{"formula": "Si2N2O layer on Si(001)", "case": "Si dangling bond (backed by three Si, a centre of the Pb family) near the interface, 0.8 Å into the Si from interface 1, total charge +1, reaction: among the atoms of Si-H + H in a bond of the channel, a step that breaks Si-H and forms Si-Si and H-H", "xc": "DFT-HSE06", "remark": "one path at one site in one model; the H2 is bound to the site; this method missed its lab check", "energy of the initial state relative to the neutral dangling bond alone, H2 in the gas and a hole at the valence edge of Si [eV]": -0.45, "energy of the final state relative to the neutral dangling bond alone, H2 in the gas and a hole at the valence edge of Si [eV]": 0.12}
{"formula": "perovskite CaTiO3 with 3 Ca replaced by La and 3 Ti by Al in a supercell of 8 formula units", "case": "one SQS supercell relaxed to zero stress, P1 symmetry, pseudocubic a ≤ b ≤ c", "xc": "DFT (LDA)", "remark": "the same calculation in PBEsol on the r2SCAN+rVV10 structure missed its lab check", "optical permittivity along a": 5.49, "optical permittivity along b": 5.55, "optical permittivity along c": 5.37}
{"formula": "pair of neutral Rb and Hg atoms in vacuum", "case": "rubidium projectile, mercury target at rest, energies in the laboratory system, classical scattering by the repulsive branch of the lowest state identified", "xc": "scalar-relativistic r2SCAN", "remark": "not checked against measurements", "nuclear stopping cross section (at 143 eV) [eV Å²]": 323, "nuclear stopping cross section (at 428 eV) [eV Å²]": 617, "nuclear stopping cross section (at 1426 eV) [eV Å²]": 1180, "nuclear stopping cross section (at 4278 eV) [eV Å²]": 1930}
{"formula": "pristine Cu(111)", "case": "ordered monolayer of the thiol C2H6S (R-SH → RS* + ½ H2, R = ethyl), 1-molecule cell, 4.55 molecules/nm²", "xc": "optB88-vdW on rev-vdW-DF2 geometries", "remark": "not checked against measurements; without the metal adatoms that real thiolates bind", "reaction energy per molecule (from the uncoated surface and the gas, negative if favourable) [eV]": -1.25}
{"formula": "Ag at an Ti site in a-Ti47N33O20", "case": "average over sites", "xc": "DFT-r2SCAN", "remark": "not checked against measurements; a learned potential made the glass; some hops don't start from their lowest state; some hops differ from the host atom's; sites were chosen for an easy hop of the host's atom", "binding energy to a neighbouring Ti vacancy (positive if they attract) [eV]": 0.17}
{"formula": "gas-phase dissociative ionization e⁻ + Ga(MeCp) → Ga⁺ + MeCp + 2 e⁻", "xc": "r2SCAN-D4//ωB97X-D3(BJ)", "remark": "not checked against measurements", "thermochemical threshold energy at 0 K [eV]": 9.63}
{"formula": "4-layer stack of InSe in AbbA CaaC AbbA BccB stacking", "case": "atomic planes listed from the bottom, A/B/C for anions and a/b/c for cations", "xc": "rev-vdW-DF2", "remark": "not checked against measurements", "lattice constant (fixed at the lone layer's) [Å]": 4.035, "interlayer binding energy (per interface) [meV/Å²]": 15.86, "electrostatic potential step (vacuum above minus below) [mV]": -6.1, "out-of-plane 2D polarization (positive upward) [pC/m]": -0.054}
{"formula": "Ir", "sg": "Fm-3m", "case": "under a constant hydrostatic tension of 2 GPa, in tension along [111], other stresses relaxed, stress and strain counted from the hydrostatic state", "xc": "DFT-r2SCAN", "remark": "past the first instability in r2SCAN", "volume change (at 7.5% tensile strain) [%]": 4.9, "volume change (at 10% tensile strain) [%]": 6.7, "volume change (at 12.5% tensile strain) [%]": 8.5, "volume change (at 15% tensile strain) [%]": 10.0, "volume change (at 17.5% tensile strain) [%]": 11.7, "volume change (at 20% tensile strain) [%]": 13.4}
{"formula": "non-crystalline In–Ga–Zn oxide with [In]:[Ga]:[Zn] = 10:1:1", "case": "In atom (bonded to 6 O at 2.08 to 2.40 Å), undefected host, quenched structure no. 2", "xc": "LAK on r2SCAN geometries", "remark": "such values missed their lab check, which had only other elements; a learned potential made the glass; the sign means little, as η is near 1", "quadrupole coupling C_Q of ¹¹⁵In [MHz]": -260}
{"formula": "HCl/a-HfO2 at 0.8 HCl adsorbed per nm², with 6.7 OH per nm² before adsorption", "case": "reaction HCl(g) → HCl(surface, split or whole), surface area of 1.20 nm² per cell", "xc": "RPBE//r2SCAN+rVV10", "remark": "not checked against measurements; a rebuilt layer, which a real surface needn't reach; one patch of a glass that a learned potential made", "mean reaction energy (from zero up to this coverage) [eV]": -0.54}
{"formula": "single Mo-for-Sc substitution in the terminating Sc plane of ScSi(010)", "case": "axes c < a < b", "xc": "rev-vdW-DF2", "remark": "this method missed its lab check on pure metals", "substitution energy (Mo taken from solid Mo, Sc returned to solid Sc) [eV]": 1.86}
{"formula": "the reaction BH3* → BH2* + H* on Ru(0001) precovered with 2.5 acac per nm²", "case": "1.59 nm² cell, acac: acetylacetonate", "xc": "harmonic transition-state theory on r2SCAN+rVV10//rev-vdW-DF2", "remark": "the same calculation in rev-vdW-DF2 missed its lab check on clean surfaces' barriers", "log10 of the forward rate constant in s⁻¹ (200 °C)": 8.2, "log10 of the forward rate constant in s⁻¹ (300 °C)": 9.2, "log10 of the forward rate constant in s⁻¹ (400 °C)": 9.9, "log10 of the backward rate constant in s⁻¹ (300 °C, per site at unit coverages)": 13.1}